We ran r2SCAN+U on Ba2SmMoO6 (P-1) and found that its mean on-site force constant Φii of Ba is 85 N/m, its mean on-site force constant Φii of Sm is 247 N/m, its mean on-site force constant Φii of Mo is 454 N/m and its mean on-site force constant Φii of O is 152 N/m.

We ran r2SCAN+rVV10 on Ba4SnSb4 (P42/nmc) and found that its mean on-site force constant Φii of Ba is 50 N/m, its mean on-site force constant Φii of Sn is 136 N/m and its mean on-site force constant Φii of Sb is 66 N/m.

We ran r2SCAN meta-GGA on ZnSiAsP (Cc) and found that its mean on-site force constant Φii of Zn is 114 N/m, its mean on-site force constant Φii of Si is 229 N/m, its mean on-site force constant Φii of As is 191 N/m and its mean on-site force constant Φii of P is 205 N/m.

When Mg2FeAsO6 (R3) is calculated with r2SCAN+U, the mean on-site force constant Φii of Mg is 186 N/m, the mean on-site force constant Φii of Fe is 251 N/m, the mean on-site force constant Φii of As is 522 N/m and the mean on-site force constant Φii of O is 236 N/m.

When BiGeSbO6 (P-31c) is calculated with r2SCAN meta-GGA, the mean on-site force constant Φii of Bi is 140 N/m, the mean on-site force constant Φii of Ge is 410 N/m, the mean on-site force constant Φii of Sb is 605 N/m and the mean on-site force constant Φii of O is 226 N/m.

We ran r2SCAN meta-GGA on Ag6BiF12 (P-1) and found that its mean on-site force constant Φii of Ag is 118 N/m, its mean on-site force constant Φii of Bi is 207 N/m and its mean on-site force constant Φii of F is 65 N/m.

When calcium pyrovanadate (Ca2V2O7) (P-1) is calculated with r2SCAN meta-GGA, the mean on-site force constant Φii of Ca is 114 N/m, the mean on-site force constant Φii of V is 736 N/m and the mean on-site force constant Φii of O is 242 N/m.

When tantalum tetratelluride (TaTe4) (P4/ncc) is calculated with r2SCAN+rVV10, the mean on-site force constant Φii of Ta is 218 N/m and the mean on-site force constant Φii of Te is 104 N/m.

We ran r2SCAN meta-GGA on rhombohedral NdOF (R-3m) and found that its mean on-site force constant Φii of Nd is 227 N/m, its mean on-site force constant Φii of O is 164 N/m and its mean on-site force constant Φii of F is 86 N/m.

When Sr2Ti7O16 (R-3) is calculated with r2SCAN meta-GGA, the mean on-site force constant Φii of Sr is 162 N/m, the mean on-site force constant Φii of Ti is 302 N/m and the mean on-site force constant Φii of O is 211 N/m.

We ran r2SCAN meta-GGA on B2 VRu (Pm-3m) and found that its mean on-site force constant Φii of V is 134 N/m and its mean on-site force constant Φii of Ru is 130 N/m.

We ran r2SCAN+U on MgFe2PdO6 (R3) and found that its mean on-site force constant Φii of Mg is 175 N/m, its mean on-site force constant Φii of Fe is 236 N/m, its mean on-site force constant Φii of Pd is 561 N/m and its mean on-site force constant Φii of O is 211 N/m.

When BaCr2O4 (Pmmn) is calculated with r2SCAN+U, the mean on-site force constant Φii of Ba is 113 N/m, the mean on-site force constant Φii of Cr is 350 N/m and the mean on-site force constant Φii of O is 201 N/m.

We ran r2SCAN meta-GGA on ordered In0.5Ga0.5F3 (R-3) and found that its mean on-site force constant Φii of In is 339 N/m, its mean on-site force constant Φii of Ga is 366 N/m and its mean on-site force constant Φii of F is 140 N/m.

We ran r2SCAN+rVV10 on rock-salt gadolinium monotelluride and found that its mean on-site force constant Φii of Gd is 80 N/m and its mean on-site force constant Φii of Te is 116 N/m.

When chromium(II,III) fluoride (Cr2F5) (C2/c) is calculated with r2SCAN+U, the mean on-site force constant Φii of Cr is 340 N/m and the mean on-site force constant Φii of F is 142 N/m.

When BaMg3(CO3)4 (R32) is calculated with r2SCAN meta-GGA, the mean on-site force constant Φii of Ba is 160 N/m, the mean on-site force constant Φii of Mg is 145 N/m, the mean on-site force constant Φii of C is 908 N/m and the mean on-site force constant Φii of O is 405 N/m.

We ran r2SCAN+rVV10 on SrBi2O4 (C2/m) and found that its mean on-site force constant Φii of Sr is 110 N/m, its mean on-site force constant Φii of Bi is 283 N/m and its mean on-site force constant Φii of O is 157 N/m.

When ScNbNi2Sn2 (R3m) is calculated with r2SCAN meta-GGA, the mean on-site force constant Φii of Sc is 139 N/m, the mean on-site force constant Φii of Nb is 194 N/m, the mean on-site force constant Φii of Ni is 157 N/m and the mean on-site force constant Φii of Sn is 174 N/m.

We ran r2SCAN meta-GGA on Ti6C5 (C2/m) and found that its mean on-site force constant Φii of Ti is 278 N/m and its mean on-site force constant Φii of C is 250 N/m.

When Ruddlesden–Popper Sr3Ti2O7 (I4/mmm) is calculated with r2SCAN meta-GGA, the mean on-site force constant Φii of Sr is 112 N/m, the mean on-site force constant Φii of Ti is 330 N/m and the mean on-site force constant Φii of O is 168 N/m.

We ran r2SCAN+rVV10 on Na3Mg2UTe6 (C2/m) and found that its mean on-site force constant Φii of Na is 26 N/m, its mean on-site force constant Φii of Mg is 42 N/m, its mean on-site force constant Φii of U is 170 N/m and its mean on-site force constant Φii of Te is 73 N/m.

We ran r2SCAN+rVV10 on CdSb2 (I4122) and found that its mean on-site force constant Φii of Cd is 57 N/m and its mean on-site force constant Φii of Sb is 112 N/m.

We ran r2SCAN+rVV10 on MgHgSn2As4 (I-4) and found that its mean on-site force constant Φii of Mg is 95 N/m, its mean on-site force constant Φii of Hg is 72 N/m, its mean on-site force constant Φii of Sn is 163 N/m and its mean on-site force constant Φii of As is 141 N/m.